{"compound": "hexagonal Ge2SiC", "space_group": "P-6m2", "system": "at 1 GPa", "method": "DFT-LDA", "average volume per atom [Å3/atom]": 19}